Simulation summary

V_O near the a-Al2O3/a-In3GaZn2O8 interface, within a-Al2O3, 4.2 Å beyond interface 1, first shell of 3 Al / TASK (remark: one site in one model; one charge is only metastable; not converged with the cell's size; a lower structure may be missing; the same calculation in HSE06 missed its lab check) / Et − Ev (+2/+1), a-In3GaZn2O8 3.07 eV / Et − Ev (+2/0), a-In3GaZn2O8 3.04 eV
oxygen-vacancy–sulfur complex near the interface of an amorphous HfO2 film on amorphous In3GaZn2O8, 0.1 Å into the a-HfO2 from interface 1 / hybrid DFT (HSE06) (remark: one site in one model; a metastable level; includes a wider rearrangement of the stack; this method missed its lab check) / Et − Ev (+3/+2), a-In3GaZn2O8 1.23 eV